Calculated properties

Formula  Space group  System  Theory  Calculated band gap [eV]  observed
ordered Ba0.5Sr0.5ZrO3  P4/mmm, no. 123  biaxially strained by -2% in the (001) plane  HSE06@PBE  5.10  -
CoGa3  P4_2/mnm, no. 136  -  TPSS  0.00  band gap = 0 eV (tetragonal, a metal, no gap)